Simulation summary

ZrO2 [C2/m, no. 12] / DFT-r2SCAN / formation energy: -3.65 eV per atom; vs experiment: ZrO2 (phase not stated): formation enthalpy -258.2 kcal/mol (298 K)
Ba2Bi3 [Pnna, no. 52] / r²SCAN+rVV10 / formation energy: -0.94 eV per atom
MgVF6 [P-1, no. 2] / r²SCAN+U / formation energy: -3.34 eV per atom
TiTaNi [Fddd, no. 70] / DFT-r2SCAN / formation energy: -0.25 eV per atom
IrSCl [P3m1] / r²SCAN+rVV10 / formation energy: -0.58 eV per atom
NbP2NCl12 [C2/c, no. 15] / r²SCAN+rVV10 / formation energy: -1.14 eV per atom
Sc8As3Te4S [R-3m, no. 166] / DFT-r2SCAN / formation energy: -1.55 eV per atom
CsCeCl4 [Cmcm, no. 63] / r²SCAN+U / formation energy: -2.55 eV per atom